Computed values

With r²SCAN molecular dynamics, we obtain for the recoil ejection of SiH from the surface of Si(100)-(2×1), with one NH2 and one H on each dimer, and every NH2 on the same side of the row (kick along the outward normal to the group SiH as a whole, which has 3 Si-Si bonds to the surface and whose Si lies 2.28 Å below the highest atom, 1.18 nm² cell at 0 K, one trajectory after a recoil of 9.659 eV) an outward normal displacement Δz of SiH at 6.85 fs of 0.54 angstrom, an outward normal displacement Δz of SiH at 14.22 fs of 1.05 angstrom, an outward normal displacement Δz of SiH at 22.77 fs of 1.54 angstrom, an outward normal displacement Δz of SiH at 33.27 fs of 2.02 angstrom, an outward normal displacement Δz of SiH at 46.27 fs of 2.52 angstrom and an outward normal displacement Δz of SiH at 62.04 fs of 3.03 angstrom.